Task: estimate the DFT-r2SCAN result for alpha-PbO2-type germanium dioxide(021) surface (Pbcn) (outermost layer O, subsurface O and Ge, from the bulk band edges).
Answer: E_vac − E_VBM 8.76 eV

Task: estimate the DFT-r2SCAN result for Ca3HfZr2N6(512) surface (C2/m) (outermost layer CaZrN2 (out of Ca3HfZr2N6), subsurface Ca2HfZrN4 (out of Ca3HfZr2N6) and Ca3HfZr2N6, from the bulk band edges).
Answer: E_vac − E_VBM 3.53 eV

Task: estimate the DFT-r2SCAN result for Cu2InAlS4(102) surface (I-42m) (outermost layer S, subsurface Cu2InAlS2, from the bulk band edges).
Answer: E_vac − E_VBM 5.34 eV

Q: What does DFT-HSE06 give for Ba2Mn(PO4)2(001) surface (P21/c) (outermost layer O, subsurface Ba and PO2, from the bulk band edges)?
A: The E_vac − E_VBM is 5.26 eV.

Q: What does DFT-r2SCAN give for the (100) surface of Sr2P2O7 (Pnma) (ending in O (out of SrO) over P, 2 O, O, Sr (out of SrO), 2 O, Sr, PO, PO, Sr, 2 O and SrO, from the bulk band edges)?
A: The E_vac − E_VBM is 8.32 eV.

Task: estimate the DFT-HSE06 result for Rb2Co3S4(112) surface (Ibam) (outermost layer S, subsurface Rb, from the bulk band edges).
Answer: E_vac − E_VBM 5.36 eV

Q: What does DFT-r2SCAN give for PbZr3O8(112) surface (I-42m) (outermost layer 2 O, subsurface O, from the bulk band edges)?
A: The E_vac − E_VBM is 7.23 eV.

Task: estimate the DFT-HSE06 result for barium nickel tantalate(10-11) surface (P-3m1) (outermost layer a half layer of NiO2, subsurface BaO, from the bulk band edges).
Answer: E_vac − E_VBM 6.31 eV

Q: What does DFT-HSE06 give for Sr3Ti2VO9(110) surface (C2/m) (outermost layer a half layer of O, subsurface SrTiO, from the bulk band edges)?
A: The E_vac − E_VBM is 6.56 eV.

Q: What does DFT-r2SCAN give for AgSbTeO6(11-24) surface (P-31c) (outermost layer O, subsurface AgSbTeO4, from the bulk band edges)?
A: The E_vac − E_VBM is 6.19 eV.

Q: What does DFT-HSE06 give for the (01-12) surface plane of tusionite (MnSn(BO3)2) (outermost layer a half layer of B2O2, subsurface 2 O, from the bulk band edges)?
A: The E_vac − E_VBM is 7.81 eV.

Task: estimate the DFT-HSE06 result for K2NaCo(CN)6(001) surface (P21/c) (outermost layer N, subsurface K and C, from the bulk band edges).
Answer: E_vac − E_VBM 8.17 eV

Task: estimate the DFT-r2SCAN result for dicalcium silicate(011) surface (P21/c) (outermost layer CaO, subsurface Ca, from the bulk band edges).
Answer: E_vac − E_VBM 5.60 eV

Q: What does DFT-HSE06 give for MgHg2Cd2Se5(100) surface (I-4m2) (outermost layer MgHg2Cd2Se5, subsurface MgHg2Cd2Se5, from the bulk band edges)?
A: The E_vac − E_VBM is 6.03 eV.

Q: What does DFT-r2SCAN give for Bi3GaO6(130) surface (Cmc21) (outermost layer O, subsurface Bi2O, from the bulk band edges)?
A: The E_vac − E_VBM is 5.57 eV.

Q: What does DFT-r2SCAN give for the (101) surface plane of zavaritskite (bismuth oxyfluoride) (P4/nmm) (outermost layer Bi, subsurface O, from the bulk band edges)?
A: The E_vac − E_VBM is 5.53 eV.

Task: estimate the r2SCAN+rVV10 result for potassium hydrogen cyanamide(011) surface (P212121) (outermost layer H, subsurface H and N, from the bulk band edges).
Answer: E_vac − E_VBM 5.11 eV

Q: What does r2SCAN+rVV10 give for KTlBr4(001) surface (Pnna) (outermost layer 2 Br, subsurface TlBr2, from the bulk band edges)?
A: The E_vac − E_VBM is 7.37 eV.

Q: What does r2SCAN+rVV10 give for HgZn2Se3(101) surface (Cc) (outermost layer Se, subsurface HgZn2Se, from the bulk band edges)?
A: The E_vac − E_VBM is 5.70 eV.

Q: What does DFT-HSE06 give for TaRuAs(110) surface (F-43m) (outermost layer TaRuAs, subsurface TaRuAs, from the bulk band edges)?
A: The E_vac − E_VBM is 4.34 eV.

Q: What does DFT-HSE06 give for ScRhO3(010) surface (P21/c) (outermost layer a half layer of O, subsurface O and 2 Rh, from the bulk band edges)?
A: The E_vac − E_VBM is 6.24 eV.

Task: estimate the DFT-HSE06 result for TaVO4(001) surface (P21/c) (outermost layer 2 O, subsurface TaV, from the bulk band edges).
Answer: E_vac − E_VBM 6.35 eV

Task: estimate the DFT-r2SCAN result for GaCrSnO6(110) surface (P42nm) (outermost layer O, subsurface 2 O, from the bulk band edges).
Answer: E_vac − E_VBM 6.79 eV

Q: What does r2SCAN+rVV10 give for ordered Hg0.75Zn0.25S(110) surface (P-43m) (outermost layer a half layer of Hg, subsurface S, from the bulk band edges)?
A: The E_vac − E_VBM is 6.72 eV.